Computed values

Task: estimate the HSE06 hybrid DFT result for Zn_{Sn}^× in ordered Cd0.5Zn1.5SnO4 (space group R-3m) (pure-element reservoirs, 28-atom supercell) (remark: doubtful: it includes the strain energy of another functional's geometry).
Answer: defect formation energy 4.17 eV